First-principles data

HSE run on face-centered cubic Pt, +0.75% equibiaxial strain in (111) finished: density of states within about 0.2 eV of the Fermi level = 1.379 states/eV per atom, mean Fermi velocity = 5.137 10⁵ m/s
GGA-PBEsol run on Ti4ZrN4 (space group #87) finished: bulk modulus = 246 GPa
r²SCAN run on Sc6YInO12 (space group #148) finished: mean electron effective mass = 2.21 m_e
GGA-PBEsol run on In2AlGa3P6 (space group #1) finished: volume = 21.8 Å³/atom